DFT results

HfZr<sub>5</sub>AuSn [Pmm2, orthorhombic]
functional: r2SCAN+SOC
remark: doubtful: it includes the strain energy of another functional's geometry
energy of mixing from Zr6AuSn and Hf6AuSn in the Pm-3 structure: 1.737 meV/atom